Crystal  Symmetry  Theory  Electrons per atom (filled shells, K 3p)  Band centre from the valence band top (filled shells, K 3p) [eV]  Electrons per atom (filled shells, Ti 3d)  Band centre from the valence band top (filled shells, Ti 3d) [eV]  Electrons per atom (filled shells, I 5p)  Band centre from the valence band top (filled shells, I 5p) [eV]
triclinic TiKI$_{3}$  P1, no. 1  r²SCAN+U+rVV10  6.0  -14.34  2.7  -1.20  5.5  -2.80